At the TASK level, interstitial H near the interface of Al2O3 on As-terminated In0.5Ga0.5As(001) (depth 1.3 Å in In0.5Ga0.5As from interface 2, bottom In0.5Ga0.5As(001) face (As-terminated) in contact with Al2O3, As coordination 1 at charge +1 and 1 at charge -1) (remark: one site in one model; one charge is only metastable; a charge may be bound only by the small cell; the same calculation in HSE06 missed its lab check) shows a (+1/0) charge transition level above the VBM of In0.5Ga0.5As of 1.00 eV.